DFT results

We ran dielectric-dependent range-separated hybrid r2SCAN on Hf-for-N substitution in a suspended h-BN monolayer (remark: the conduction band edge is a weakly bound state; a charge is only barely stable; such values missed their lab check) and found that its (+2/+1) defect level below the bottom of the conduction band is 7.63 eV.
We ran DD-RSH-CAM on interstitial Zn in alpha-quartz GeO2 (space group P3121) (remark: a lower state may be missing; the host's gap may be too wide; this method missed its lab check) and found that its (+2/0) defect level below the bottom of the conduction band is 2.43 eV.
We ran DFT-r2SCAN on interstitial O in amorphous In-Ga-Zn oxide (In:Ga:Zn = 2:1:1) (at a site where it rests at charge 0 as a peroxide ion, with O bonded to In at 2.18 Å, Ga at 2.19 Å, In at 2.24 Å, and O bonded to In at 2.11 Å) (remark: a learned potential made the glass; not checked against measurements, and a related check on crystals missed; a single hole may be bound too weakly; one site in one model; a lower form of another sort isn't counted) and found that its (0/-1) defect level below the bottom of the conduction band is 0.20 eV, its (-1/-2) defect level below the bottom of the conduction band is 1.12 eV, its (0/-1) defect level above the top of the valence band is 1.05 eV and its (-1/-2) defect level above the top of the valence band is 0.13 eV.
We ran DFT-HSE06 on O vacancy in amorphous In–Ga–Zn–O with a cation ratio In:Ga:Zn of 4:2:3 (mean across 4 O positions with 1 In/1 Ga/1 Zn coordination) (remark: a learned potential made the glass; not checked against measurements; the RPA puts such levels lower in energy; leaves out sites that trap nothing; some of its traps are shallow in r2SCAN, and may ionise in a larger cell) and found that its (+2/0) defect level below the bottom of the conduction band is 0.09 eV.
When H_i defect in amorphous In-W-Zn oxide, cation ratio In:W:Zn = 3:1:2 (sample mean) is calculated with HSE06 (relaxed in HSE06) (remark: a learned potential made the glass; not checked against measurements; the RPA puts such levels lower in energy; single trapped electrons weren't searched, and may be lower in hybrids), the position of the (+1/-1) defect level below the bottom of the conduction band (energetically most favourable site for each charge, hydride centres only at -1) is -0.32 eV and the energy of the conduction band minimum relative to the (+1/-1) transition level, between each charge state's most favourable site is 0.15 eV.
When oxygen vacancy in amorphous In–Ga–O (In:Ga = 1:5) (averaged across sites) is calculated with DD-PBE0 (remark: a learned potential made the glass; not checked against measurements), the (+2/0) defect level below the bottom of the conduction band is 0.59 eV.
When a-InGaZnO (In:Ga:Zn = 1:1:2) with one O atom replaced by F (at an O site with original bond lengths of 1.79 and 1.85 Å (Ga–O) and 1.94 Å (Zn–O)) is calculated with HISS (remark: a learned potential made the glass; not checked against measurements; one site in one model; one of its charges may have a lower form; it settled at another place or with other bonds), the (+1/-1) defect level below the bottom of the conduction band is -0.63 eV.
When interstitial H in amorphous Ga-Zn oxide (Ga:Zn = 1:5) (150-atom sample no. 2) is calculated with HISS (remark: a learned potential made the glass; not checked against measurements), the position of the (+1/-1) defect level below the bottom of the conduction band (energetically most favourable site for each charge, hydride centres only at -1) is -0.15 eV and the energy of the conduction band minimum relative to the (+1/-1) transition level, between each charge state's most favourable site is -0.15 eV.
We ran DD-PBE0 on interstitial H in amorphous In-Al-O with an In/Al atomic ratio of 2/1 (averaged across sites) (remark: a learned potential made the glass; not checked against measurements; some of its traps are shallow in r2SCAN, and may ionise in a larger cell) and found that its (+1/-1) defect level below the bottom of the conduction band is -0.12 eV and its position of the +1/-1 charge-state transition below the conduction band bottom, once each charge state has taken any downhill hop is -0.12 eV.
We ran r2SCAN with HSE06 band edges on C on the Al site (CAl) in alpha-Al2O3 (remark: the host's gap may be too narrow; this method missed its lab check) and found that its (0/-1) defect level below the bottom of the conduction band is 2.94 eV.
We ran DD-PBE0 on interstitial O in amorphous In-Zn-O with an In/Zn atomic ratio of 1/3 (at a site where it rests at charge 0 as a peroxide ion, with O bonded to Zn at 2.01 Å, Zn at 2.09 Å, In at 2.21 Å, and O bonded to Zn at 1.97 Å, In at 2.15 Å) (remark: a learned potential made the glass; not checked against measurements, and a related check on crystals missed; one site in one model) and found that its (0/-2) defect level below the bottom of the conduction band is 0.76 eV and its (0/-2) defect level above the top of the valence band is 2.08 eV.
We ran HSE06 (relaxed in HSE06) on interstitial H in amorphous In-Ti-O with an In/Ti atomic ratio of 5/1 (sample #6, 155 atoms) (remark: a learned potential made the glass; not checked against measurements; the RPA puts such levels lower in energy) and found that its position of the (+1/-1) defect level below the bottom of the conduction band (energetically most favourable site for each charge, hydride centres only at -1) is -0.96 eV and its energy of the conduction band minimum relative to the (+1/-1) transition level, between each charge state's most favourable site is -0.50 eV.
When O-site F in amorphous Ga-Zn mixed oxide ([Ga]:[Zn] = 5:1) (at an O site with original bond lengths of 1.84 and 1.86 Å (Ga–O) and 2.03 Å (Zn–O)) is calculated with DD-PBE0 (remark: a learned potential made the glass; not checked against measurements; one site in one model; one of its charges may have a lower form; the ion has left its site, so it's more like an interstitial near a neutral vacancy; it settled at another place or with other bonds), the (+1/-1) defect level below the bottom of the conduction band is 0.59 eV.
We ran DD-RSH-CAM on a Mg interstitial (Mg_{i}) in 3R-MoS2 (remark: a lower state may be missing; a less sure level; may be too deep; a charge may not be stable; this method missed its lab check) and found that its (+2/+1) defect level below the bottom of the conduction band is 0.36 eV and its (+1/0) defect level below the bottom of the conduction band is 0.17 eV.
We ran DFT-HSE06 on interstitial H in amorphous In-Si-O with an In/Si atomic ratio of 14/1 (averaged across sites) (remark: a learned potential made the glass; not checked against measurements; the RPA puts such levels lower in energy; some of its traps are shallow in r2SCAN, and may ionise in a larger cell) and found that its (+1/-1) defect level below the bottom of the conduction band is -1.22 eV and its position of the +1/-1 charge-state transition below the conduction band bottom, once each charge state has taken any downhill hop is -1.22 eV.
We ran DFT-HSE06 on the H_i defect in amorphous In-Ga-Sn-Zn oxide (In:Ga:Sn:Zn = 2:1:1:2) (averaged across sites) (remark: a learned potential made the glass; not checked against measurements; the RPA puts such levels lower in energy) and found that its E_CBM − ε(+1/-1) (hydride only for q = -1) is -1.09 eV.
When O_i defect in amorphous In-Ga-Zn oxide, cation ratio In:Ga:Zn = 2:1:2 (site whose relaxed q = 0 state is a peroxy group, bonds in Å: first O to Zn 1.95 and In 2.14, second O to In 2.17 and 2.34) is calculated with DFT-HSE06 (remark: a learned potential made the glass; not checked against measurements, and a related check on crystals missed; a single hole may be bound too weakly; one site in one model), the (0/-1) defect level below the bottom of the conduction band is 0.25 eV.
We ran HISS on a-InGaZnO (In:Ga:Zn = 2:1:3) with one O atom replaced by N (on an O site originally bonded to Ga (1.86 Å), Zn (1.95 Å), Ga (1.95 Å)) (remark: a learned potential made the glass; not checked against measurements, and a related check on crystals missed; a single hole may be bound too weakly; one site in one model) and found that its (+1/0) defect level below the bottom of the conduction band is 0.33 eV and its (+1/0) defect level above the top of the valence band is 2.79 eV.
When interstitial H in amorphous In2O3 (in cells of 150 atoms) (150-atom sample no. 3) is calculated with DFT-r2SCAN (remark: a learned potential made the glass; not checked against measurements; the RPA puts such levels lower in energy), the position of the (+1/-1) defect level below the bottom of the conduction band (energetically most favourable site for each charge, hydride centres only at -1) is -1.67 eV.
When interstitial H in amorphous In-Nb oxide (In:Nb = 5:1) (mean over sites) is calculated with DFT-HSE06 (remark: a learned potential made the glass; not checked against measurements; the RPA puts such levels lower in energy; single trapped electrons weren't searched, and may be lower in hybrids; some of its traps are shallow in r2SCAN, and may ionise in a larger cell), the (+1/-1) defect level below the bottom of the conduction band is -0.49 eV and the position of the +1/-1 charge-state transition below the conduction band bottom, once each charge state has taken any downhill hop is -0.45 eV.
We ran DFT-HSE06 on interstitial O in amorphous InGaZnO4 (at a site where it rests at charge 0 as a peroxide ion, with O bonded to Ga at 1.95 Å, Ga at 2.16 Å, and O bonded to Zn at 1.99 Å, Ga at 2.03 Å) (remark: a learned potential made the glass; not checked against measurements, and a related check on crystals missed; the RPA puts such levels lower in energy; one site in one model; includes a lasting rearrangement of the glass) and found that its (0/-2) defect level below the bottom of the conduction band is 0.61 eV.
When H_i in amorphous SnO2 (sample #3, 156 atoms) is calculated with HSE06 (relaxed in HSE06) (remark: a learned potential made the glass; not checked against measurements; the RPA puts such levels lower in energy), the position of the (+1/-1) defect level below the bottom of the conduction band (energetically most favourable site for each charge, hydride centres only at -1) is -1.33 eV and the energy of the conduction band minimum relative to the (+1/-1) transition level, between each charge state's most favourable site is -0.87 eV.
When F on the O site (FO) in LiNbO3-type LiTaO3 is calculated with DD-RSH-CAM (remark: this method missed its lab check), the (+1/0) defect level below the bottom of the conduction band is 0.60 eV.
We ran DD-RSH-CAM on Gd on the Si site (GdSi) in α-Si3N4 (6c site, 4-fold coordinated by nitrogen, average site–N distance 1.74 Å) (remark: a charge may not be stable; the carriers may be the host's own; this method missed its lab check; 4f levels left out) and found that its (+1/-1) defect level below the bottom of the conduction band is 4.77 eV.